Calculated properties

According to r2SCAN meta-GGA, a hafnium atom occupying an yttrium lattice site (Hf_Y) in zircon-type YVO4 (1 out of 6) has a unit-cell parameter a of 7.058 Å, a cell length c of 6.269 Å, a mean dopant–neighbour distance over the 8 closest atoms of 2.231 Å and a volume change per atom of -2.438 %.

According to r2SCAN meta-GGA, In4 La1 Pd8 Sr19 (Cm, No. 8) has a unit-cell parameter a of 15.39 Å, a unit-cell parameter b of 11.86 Å and a cell length c of 11.81 Å.

At the r2SCAN meta-GGA level, Hf substituting for Ca (11-fold site) in Ca2CuGe2 (C2/m) (1 in 12) shows a unit-cell parameter a of 10.47 Å, a unit-cell parameter b of 4.316 Å, a cell length c of 10.45 Å, a mean dopant–neighbour distance over the 11 closest atoms of 2.991 Å and a volume change per atom of -2.178 %.

According to r2SCAN meta-GGA, Al1 Co1 Rh2 (Fm-3m, No. 225) has a unit-cell parameter a of 5.924 Å, a ρ of 9.322 g/cc, a mean nearest-neighbor separation of 2.565 Å and a shortest interatomic distance d_min of 2.565 Å.